Simulation summary

Formula	Symmetry	Case	observed	Theory	Remark	Result
Mn2Fe4CdGe	R-3m	-	-	TPSS	-	average DOS within approximately ±0.2 eV of the Fermi level 1.246 states/eV per atom; spin polarisation of the electronic states near the Fermi level -7.98 %; max. atomic spin moment ms 2.008 μ_B
hafnium zirconium molybdenum nitride Hf₂ZrMoN₄	P3m1	+3.6% shear deformation between [1-100] and [0001]	-	GGA-PBEsol	-	average DOS within approximately ±0.2 eV of the Fermi level 0.392 states/eV per atom; strain energy per atom 6.922 meV atom⁻¹; τ_shear 5.446 GPa
Ni	Fm-3m	-	ordered moment 0.6 μB (fcc, for Ni, 0 K, neutron diffraction)	PW91	-	average DOS within approximately ±0.2 eV of the Fermi level 1.598 states/eV per atom; average electron speed at the Fermi level 2.934 10⁵ m/s; spin polarisation of the electronic states near the Fermi level -79.01 %; max. atomic spin moment ms 0.653 μ_B
ordered Zr₀.₅Ti₀.₅Te₂	-	atomically thin sheet, ε_biax = -3% in plane	-	GGA-PBEsol	doubtful	average DOS within approximately ±0.2 eV of the Fermi level 0.437 states/eV per atom
HfZr2C3	I4/mmm	-	-	GGA-PBE	-	average DOS within approximately ±0.2 eV of the Fermi level 0.143 states/eV per atom; orientationally averaged unscreened plasma frequency 2.972 eV; ħω_p,ab 2.956 eV; ħω_p,c 3.003 eV; product of resistivity and electron mean free path, averaged over directions 34.47 10⁻¹⁶ Ω m²; basal-plane ρλ 34.69 10⁻¹⁶ Ω m²
ordered TiSi₀.₅Ge₀.₅	Pmmm	+3% biaxial strain parallel to (001)	-	GGA-PBE	-	average DOS within approximately ±0.2 eV of the Fermi level 0.571 states/eV per atom; average electron speed at the Fermi level 4.334 10⁵ m/s; strain energy per atom 13.18 meV atom⁻¹; mean in-plane stress (negative in compression) 3.886 GPa
TaN	P-6m2	on the lattice of WN	unstrained TaN (hcp): Young's modulus 575.6 GPa	GGA-PBE	-	average DOS within approximately ±0.2 eV of the Fermi level 0.031 states/eV per atom; Voigt–Reuss–Hill shear modulus 281.6 GPa; Young's modulus E in the Hill approximation 690.3 GPa; C11 789.9 GPa; C12 271.1 GPa; C13 188.0 GPa
hafnium zirconium titanium nitride HfZrTiN₃	Imm2	uniaxial [100] strain of +1.6%, laterally clamped	-	GGA-PBEsol	-	average DOS within approximately ±0.2 eV of the Fermi level 0.388 states/eV per atom; strain energy per atom 4.148 meV atom⁻¹; applied uniaxial stress (σ > 0 for tension) 7.480 GPa
zirconium chromium nitride ZrCr₃N₄	Cmmm	under 6 GPa	-	r²SCAN	-	average DOS within approximately ±0.2 eV of the Fermi level 0.183 states/eV per atom; spin polarisation of the electronic states near the Fermi level -13.89 %; max. atomic spin moment ms 2.811 μ_B
tantalum tungsten carbide Ta₃W₂C₅	C2/m	-1.5% biaxial strain parallel to (001)	-	GGA-PBE	-	average DOS within approximately ±0.2 eV of the Fermi level 0.360 states/eV per atom
ordered Hf₀.₅Zr₀.₅	P-3m1	same cell size and shape as ZrTi	-	GGA-PBEsol	-	average DOS within approximately ±0.2 eV of the Fermi level 0.878 states/eV per atom; average electron speed at the Fermi level 3.498 10⁵ m/s
Nb₃Zr₂C₂N₃	R3m	+2% biaxial strain parallel to (11-20)	-	DFT-LDA	-	average DOS within approximately ±0.2 eV of the Fermi level 0.362 states/eV per atom
Ni3Sn2Sb2	Cm	-1.5% biaxial strain in the (001) plane	-	GGA-PBEsol	-	average DOS within approximately ±0.2 eV of the Fermi level 0.399 states/eV per atom; strain energy per atom 4.791 meV atom⁻¹; mean in-plane stress (negative in compression) -2.821 GPa
osmium silver sulfide OsAgS₃	R3c	-	-	r²SCAN	-	average DOS within approximately ±0.2 eV of the Fermi level 0.655 states/eV per atom
B2 CoAl	Pm-3m	on the lattice of CoFe	-	GGA-PBEsol	-	average DOS within approximately ±0.2 eV of the Fermi level 0.382 states/eV per atom; max. atomic spin moment ms 0.000 μ_B
TiWSSe₃	P3m1	-3% biaxial strain parallel to (0001)	-	PBE+D3(BJ)	-	average DOS within approximately ±0.2 eV of the Fermi level 0.274 states/eV per atom; strain energy per atom 23.20 meV atom⁻¹; mean in-plane stress (negative in compression) -6.027 GPa